crystal  symmetry  case  theory  remark  result
added hydrogen atom in amorphous TiN  -  averaged over structural models, excluding tunneling  r²SCAN + harmonic transition-state theory  not checked against measurements; for H in metallic glasses such barriers are mostly above the measured ones; a learned potential made the glass; may be off by several orders of magnitude  common logarithm of the diffusion coefficient D (m² s⁻¹) at 25 °C -39.3; common logarithm of the diffusion coefficient D (m² s⁻¹) at 100 °C -32.6; common logarithm of the diffusion coefficient D (m² s⁻¹) at 400 °C -20.8
Li single atom on defective free-standing 1H-MoSe$_2$ monolayer with a seven-atom vacancy (1 Mo + its 6 Se neighbours)  -  -  r²SCAN+rVV10  not checked against measurements; the top is a crossing of two electronic states; the empty opening is metastable; assumes that the spin changes freely; leaving the opening costs more  trans-sheet penetration energy barrier measured from the deepest adsorption or binding site 0.07 eV
amorphous SiO$_2$ surface with 4.1 OH groups per nm²  -  loss peak (mostly the O-H stretch of OH bonded to Hf and Si) in the infrared difference spectrum (after less before, reacting groups only, field normal to the surface, 20 cm-1 line width) of the step O-H* + (O)2HfCl2* → (O)3HfCl* + HCl (earlier: HfCl4 binds at O-H and loses Cl as HCl, then the grafted group loses Cl as HCl to another O-H), lateral cell size 1.5 nm²  r²SCAN+rVV10  such values missed their lab check in r2SCAN+rVV10; one small patch, and a learned potential made the glass; the product may have lower forms  ν̃_harm 3646 cm^-1
the reaction CC(O)CHCO* → CHC(C)O* + CO* on Rh(211)  -  -  harmonic transition-state theory on RPBE//rev-vdW-DF2  -  log₁₀ of the forward rate constant k$_f$ (s⁻¹) at 200 °C 12.5; log₁₀ of the forward rate constant k$_f$ (s⁻¹) at 300 °C 12.8; log₁₀ of the forward rate constant k$_f$ (s⁻¹) at 400 °C 13.0; log₁₀(k_−1/s⁻¹), reverse step, per site with θ = 1 for each reacting adsorbate, T = 300 °C 0.8
amorphous Si3N4 with 4.3 NH2 and 4.3 NH per nm²  -  Mo(CO)6 adsorbed on a full inhibitor layer of methanesulfonic acid (bound by MeSO3H + NH2* → CH3SO3* + NH3; 3.4 per nm²), less one molecule per cell,, 1.16 nm² cell  transition-state theory on HSE06-D3(BJ)//r²SCAN+rVV10  not checked against measurements; one patch of a glass that a learned potential made; the slab has a lower form; with estimated vibrations  Arrhenius activation energy of molecular desorption at 250 °C 0.66 eV; common logarithm of k$_{des}$ in s⁻¹ for the molecularly adsorbed species leaving intact at 150 °C 8.5; common logarithm of k$_{des}$ in s⁻¹ for the molecularly adsorbed species leaving intact at 250 °C 10.1; common logarithm of k$_{des}$ in s⁻¹ for the molecularly adsorbed species leaving intact at 350 °C 11.1
RuSi (110) face, CsCl-type, carrying 8.3 deposited oxygen atoms per square nanometre, put down at random and annealed  -  averaged over 2 configurations, surface cell area 96 Å²  DFT-r2SCAN  not checked against measurements; a wider cell would probably scatter more  k∥-conserving fraction of electron reflection 0.88; proportion of electrons scattered into another band on reflection 0.21
clean α-Al$_2$O$_3$(0001) surface  -  surface Al atom (bonded to 5 O; 0.7 Å below the adsorbate-free surface's top heavy atom) beside reacted InMe3 (split into CH3In (on O) and 2 × CH3 (on Al)), coverage = 0.73/nm2  r²SCAN ΔSCF on r²SCAN+rVV10 geometries  its lab check passed, but had no case like this; other products may be lower  binding energy offset of the aluminum 2p3/2 photoemission peak from the substrate's own peak -0.15 eV; initial-state contribution to the substrate-referenced aluminum 2p3/2 binding-energy shift -0.30 eV; final-state contribution to the Al 2p3/2 core-level shift relative to the substrate peak 0.15 eV
decomposition of surface-bound CH$_3$C(CH$_3$)N to surface-bound CH$_3$C(CH$_2$)N and hydrogen adatom on Co(0001)  -  -  harmonic transition-state theory on RPBE//rev-vdW-DF2  -  log₁₀ of the forward rate constant k$_f$ (s⁻¹) at 200 °C 2.2; log₁₀ of the forward rate constant k$_f$ (s⁻¹) at 300 °C 3.9; log₁₀ of the forward rate constant k$_f$ (s⁻¹) at 400 °C 5.2; log₁₀(k_−1/s⁻¹), reverse step, per site with θ = 1 for each reacting adsorbate, T = 300 °C 5.8
monoclinic HfO2  P21/c  Mo on Hf's site, net spin 0 μB at charge +2 and 1 μB at charge +1  DFT-HSE06  -  mass-weighted displacement ΔQ between charge states +2 and +1 1.78 amu^½ Å; ΔR$_{max}$ between charge states +2 and +1 0.13 Å
single Zr atom on free-standing ML 1H-MoS$_2$ with an in-plane S divacancy, both vacancies in the top face at adjacent sites  -  -  HSE06+rVV10 on r²SCAN+rVV10 geometries  the same calculation in r2SCAN+rVV10 missed its lab check  E$_{bind}$ at the most favourable binding site, free-atom reference, positive when bound 7.30 eV; transition-state energy for penetration relative to the free atom -3.23 eV; energy change from an adatom on the pristine sheet to the most stable site -4.17 eV; transition-state energy for passing through the sheet, relative to an adatom on the pristine sheet -0.10 eV
gas-phase reaction Al(CH3CH(CH2)CH3)2(MeCp) → Al(CH3CH(CH2)CH3)2 + MeCp  -  -  ωB97M(2)//PBE0-D3(BJ)  not checked against measurements  molar reaction enthalpy at 298 K 341.8 kJ mol⁻¹
the aqueous cleavage of the Si-Si bond of SiH(OH)-SiH2 in the ring SiH(OH)(SiH2)3 (a cluster model of amorphous silicon) by HF2⁻  -  3 further explicit waters, etchant at 1 mol/L, associative path  DLPNO-CCSD(T)/CBS//B3LYP-D4 plus ωB97M-V/SMD solvation  this method missed its lab check  complexation free energy at 25 °C (reactant complex minus separated reactants) 26.8 kJ mol⁻¹; first transition-state free energy referenced to the reactants at infinite separation (silicon–fluorine bond formation, 25 °C) 50.8 kJ mol⁻¹; ΔG for forming the first intermediate, an adduct, from the separate reactants at 25 °C 25.3 kJ mol⁻¹; Gibbs free energy of TS2 (Si–Si bond cleavage) relative to the separated reactants at 25 °C 31.3 kJ mol⁻¹; G$_{rel}$ of intermediate 2 after bond scission and attachment of a new group to the center (25 °C, reference: separated reactants) 3.4 kJ mol⁻¹; free energy of the third transition state (2 hydrogen transfers) relative to the isolated reactants at 25 °C 18.1 kJ mol⁻¹